orthorhombic In2CrTeO8(010) surface [Cmmm], d_slab = 3.4 Å
functional: DFT (PBEsol)
surface energy σ: 0.8 J/m^2

tetragonal Ru2Al3(101) surface [I4/mmm], d_slab = 9.0 Å
functional: BLYP
surface energy σ: 1.9 J/m^2

monoclinic PtCuZn3(001) surface [C2/c], d_slab = 8.7 Å
functional: DFT (PBEsol)
surface energy σ: 1.2 J/m^2

Ti2PBi [P63/mmc], (11-20) surface, 3.6 Å film
functional: HSE06 hybrid DFT
remark: doubtful: it includes the strain energy of another functional's geometry
surface energy σ: 1.0 J/m^2